Simulation summary

amorphous SiO2 with 4.1 OH per nm², reaction O-H* + Hf(MeCp)2Me(OMe) → O-Hf(MeCp)2(OMe)* + CH4 (Hf(MeCp)2Me(OMe) = methoxo(methyl)bis(methylcyclopentadienyl)hafnium) at a full inhibitor layer of butylphosphonic acid (bound by BuPO3H2 + OH* → PC4H10O3* + H2O; 3.4 per nm²), 1.45 nm² cell, gas at 10 Pa by transition-state theory on HSE06-D3(BJ)//r2SCAN+rVV10 (remark: not checked against measurements; from a constrained structure, not a true saddle; one patch of a glass that a learned potential made; the slab has a lower form; with estimated vibrations) => log10 of the first-order rate constant for reaction of the adsorbed species, in s⁻¹, at 250 °C -35.3